Calculated properties

lanthanum copper oxysulfide (No. 129) | r2SCAN meta-GGA | formation energy per atom -2.27 eV per atom
ScRh3Ga2 (Cmmm) | anisotropic Eliashberg theory in r2SCAN | anisotropic Migdal–Eliashberg critical temperature Tc (r²SCAN, SOC-corrected where applicable) 0.1 K
Rb3PtIn (No. 187) | r2SCAN meta-GGA | net magnetic moment μ 0.07 μB per atom
Tc2Os2C (No. 194) | r2SCAN meta-GGA | net magnetic moment μ 0.00 μB per atom
NaGa3N3H (No. 156), temperature: 300 | r2SCAN meta-GGA | highest principal lattice thermal conductivity (LTC) at 300 K from an r2SCAN phonon BTE calculation 47.40 W/(m K) | average LTC at 300 K excluding isotope scattering, from r2SCAN Boltzmann transport calculations 35.70 W/(m K) | 4ph scattering rate Γ_4ph normalised by the total rate for heat-carrying modes at 300 K (BTE with r2SCAN force constants) 9.4 % | Λ50 at 300 K (phonon BTE, r2SCAN) 62.7 nm | lattice thermal conductivity along the a axis at 300 K from the Boltzmann transport equation with r2SCAN 47.40 W/(m K) | lattice thermal conductivity along the b axis at 300 K (BTE, r2SCAN) 47.40 W/(m K)
Ca2Zr3C2O3 (No. 166), spin-orbit: if heavy | phonons alone in r2SCAN, at 300 K | r2SCAN electron-phonon resistivity at 300 K, SOC-corrected where applicable 23.25 μΩ-cm | electron mean free path λ at 300 K (r2SCAN, with any SOC correction) 13.7 nm
Ge4Si5O18 (No. 15) | r2SCAN, of the electrons alone, at long wavelengths | optical anisotropy Δn 0.016 | optical index n 1.619
germanium arsenide (No. 164) | r2SCAN+D4 | calculated density 5.08 g cm⁻³ | energy relative to the most stable decomposition products 32 meV/atom; vs experiment: GeAs (tetragonal high-pressure phase (distorted NaCl), quenched, I4mm): density 6.1 g/cm³ (X-ray density)
Ni2O(O2) (No. 166) | r2SCAN+U | net magnetic moment μ 0.00 μB per atom
Re6OsPt (No. 187) | DFT (PBEsol) | mean atomic volume 14.4 Å³ per atom
YSiH (Cmcm) | vdW-DF-cx | calculated density 4.48 g cm⁻³ | energy relative to the most stable decomposition products -52 meV/atom | N(EF) 0.14 per eV per atom
Cu2CdSnSe3S (No. 8) | r2SCAN meta-GGA | mean atomic volume 23.6 Å³ per atom
Sc2SbTe (No. 194) | r2SCAN+rVV10, from the Fermi surface | average plasma frequency 3.20 eV
CdP2 (Pna21), carriers: holes, per-atom: 0.1 | DFT (PBEsol) | superconducting Tc at 0.1 holes/atom 16.4 K | superconducting Tc from an anisotropic calculation at a hole concentration of 0.1 per atom 17.4 K | λep (hole-doped, 0.1 h⁺/atom) 1.21 | logarithmic average phonon frequency ω_log at 0.1 holes per atom 14.7 meV
ordered Ba0.5Ca0.5LaOF3 (No. 99) | HSE06 hybrid DFT | calculated smallest direct gap 5.93 eV
YMn2H (C2/m) | DFT (PBEsol) | formation energy per atom -0.04 eV per atom
PbCu2O3 (No. 59) | HSE06, on the structure from r2SCAN+U+rVV10 | electronic dielectric constant 5.48
Cs3CuO3 (No. 2) | r2SCAN+U | energy relative to the most stable decomposition products 37 meV/atom
LiY6Al3S14 (20-21) (No. 143) | r2SCAN+rVV10 | surface energy per unit area 0.90 J/m2
SiCF8 (111) (No. 215) | r2SCAN+rVV10 | surface energy per unit area 0.09 J/m2
Li7I8 (C2/m) | r2SCAN+D4 | calculated density 4.21 g cm⁻³ | energy relative to the most stable decomposition products 19 meV/atom
Co2Be2Si (I4/mmm) | DFT (PBEsol) | calculated band gap 0.00 eV
NbNF (No. 123) | r2SCAN meta-GGA | polarization contrast in reflectance at 633 nm 83 points | average interband ε2 from 800 to 2500 nm 4.0 | mean absorption cross section per unit volume of a small sphere in water at wavelengths from 700 to 1350 nm 13.5 μm² per μm³ | mean absorption cross section per unit volume of a small sphere in water at wavelengths from 400 to 700 nm 30.2 μm² per μm³
Cs2ScP2O6ClF2 (P-3m1) | r2SCAN meta-GGA | calculated density 3.41 g cm⁻³ | crystal binding energy relative to isolated atoms 5.17 eV per atom